Q: What does PBEsol give for IrSbP (P2₁/c, #14) (remark: doubtful)?
A: The direction-averaged hole mass mh (harmonic mean) is 0.428 m_0.

Task: estimate the r2SCAN result for the (112̄0) CoNiCu₄ surface (P3m1, #156) (thickness t = 3.7 Å).
Answer: WF 4.39 eV